First-principles data

Q: What does harmonic transition-state theory on RPBE//rev-vdW-DF2 give for the reaction SiHN(C(CH3)(NCH3))(CH3)* → Me-amd* + SiH* on Si-terminated IrSi(011) (axes b < a < c) (Me-amd: N,N'-dimethylacetamidinate) (remark: the saddle has no imaginary mode on a rigid slab)?
A: The log10 of the forward rate coefficient in s⁻¹ at 200 °C is 3.9, the log10 of the forward rate coefficient in s⁻¹ at 300 °C is 5.3, the log10 of the forward rate coefficient in s⁻¹ at 400 °C is 6.4 and the log10 of the reverse rate constant in s⁻¹ at 300 °C, per site at unit coverages is 6.4.

Task: estimate the r2SCAN with HSE06 band edges result for a H_i center in B-Ta2O5 (under the most favourable growth conditions for the dopant, Δμ_H = -0.71 eV relative to the elemental phase) (remark: a lower state may be missing; not checked against measurements).
Answer: energy of formation for net charge +1 with the electron chemical potential at the VBM -2.53 eV, energy of formation for net charge -1 with the electron chemical potential at the VBM 6.12 eV and ΔHf (EF = E_VBM + Eg/2) -0.16 eV

Q: What does HSE give for a nearest-neighbor P_C–H_i pair in 4H-SiC (4H polytype, charge +1, spin 1/2, on the hexagonal site of C, about Cs symmetry, nucleus: Si with 3 C at 1.85 to 1.86 Å and 1 P at 2.18 Å, 3.88 Å from the atom with the most spin) (remark: this charge is never the stable one; the isotropic part lacks core polarization)?
A: The ²⁹Si a_iso is -75.4 MHz and the anisotropic part b of the silicon-29 hyperfine interaction (where A∥ = a + 2b) is -17.3 MHz.

Task: estimate the r2SCAN + SOC + Boltzmann transport with a constant mean free path result for C15 LaNi2 (Fd-3m) (r2SCAN structure) (remark: the same calculation in r2SCAN missed its lab check).
Answer: effective carrier density derived from the magnitude of the averaged Hall coefficient at 295 K 2.23 ×10²² cm⁻³ and 295 K Hall mobility per nm of MFP 1.76 cm² V⁻¹ s⁻¹